Simulation summary

CsCu4P3 (space group R-3m) / PBEsol / mean atomic volume: 18 Å^3/atom
Ni4AuSn3 (space group P4/mmm) / SevenNet-l3i5 (machine-learned potential) / mean atomic volume: 16 Å^3/atom
Pd5Hg (space group Cmmm) / PET-OMat-S (machine-learned potential) / mean atomic volume: 16 Å^3/atom
Pr2CoCu3B4 (space group C222) / PBEsol / mean atomic volume: 12 Å^3/atom